DFT results

* amorphous 1:1:4 indium-gallium-zinc oxide, In atom (bonded to 6 O; to 5 O without the defect; 3.49 Å from the defect) at interstitial H (charge -1; as a hydroxyl; nearest metals Zn at 2.3 Å, Zn at 2.5 Å, Zn at 2.5 Å, Zn at 2.6 Å and Zn at 2.9 Å): DFT (r2SCAN) (remark: such values missed their lab check, which had only other elements; a learned potential made the glass; metals trap two of the electrons, and in HSE06 such forms are almost never as stable as charge +1; includes a lasting rearrangement of the glass) ¹¹⁵In quadrupolar coupling constant C_Q 79 MHz, η (EFG) 0.57
* Al(CH3)2Cl* → Al(CH3)Cl* + CH3* step on Al-terminated RuAl(100) already holding 1.9 PF3* per nm², A = 1.07 nm²: r²SCAN+rVV10//rev-vdW-DF2 (remark: the same calculation in rev-vdW-DF2 missed its lab check on clean surfaces' barriers; an adsorbed state may be short-lived; the surface itself rearranges) activation barrier relative to the adsorbed reactant 0.86 eV